Task: estimate the PBEsol+DMFT result for AlCl6Pd in P-1 (same cell size and shape as PdGaCl6).
Answer: largest lasting magnetic moment of any d shell in the paramagnetic regime 0.671 Bohr magnetons and largest equal-time local magnetic moment of any d shell 1.146 Bohr magnetons